Computed values

amorphous InGaZnO4 of low density (5.53 g/cm³), O atom (bonded to 1 Ga and 3 Zn at 1.89 to 2.31 Å), defect-free, quenched sample 2
functional: r2SCAN with semicore states
remark: such values missed their lab check; a learned potential made the glass
quadrupole coupling C_Q of ¹⁷O: 3.97 MHz